Simulation summary

Crystal & Space group & Theory & Result \\
\hline
Ni3Sn-type Ti₃In & - & r2SCAN & E_f -0.18 eV/atom \\
GeF3 & P21/c & r2SCAN & average volume per atom 14.8 Å³/atom \\
NH4InBr2 & F-43m & HSE06 & calculated VBM–CBM gap 3.56 eV \\
orthorhombic CsCu₁₂Se₁₂ & Fmmm & r2SCAN+rVV10 & E_f -0.22 eV/atom \\